Crystal & Case & Functional & Remark & Energy of the transition state with respect to the separated reactants [eV] & E$_{a}$ from the adsorbed state [eV] & Transition-state energy difference between the inhibited and uninhibited surfaces (inhibited − uninhibited, each at its best site) [eV] & Reaction energy from the separated reactants to the adsorbed products [eV] & ΔE, separated reactants → separated products [eV] \\
\hline
methylated amorphous SiO2 (a model of SiOCH), with 2.8 Si-CH3 and 1.4 OH per nm² & reaction O-H* + RuCp2 → O-Ru(C5H5)* + CpH (RuCp2 = bis(cyclopentadienyl)ruthenium) at a full inhibitor layer of butylphosphonic acid (bound by BuPO3H2 + OH* → PC4H10O3* + H2O; 0.7 per nm²), 1.45 nm² cell & ωB97M-V//r2SCAN+rVV10 & not checked against measurements; one patch of a glass that a learned potential made; the slab may have a lower form & 2.13 & 2.95 & 0.48 & 1.26 & 2.65 \\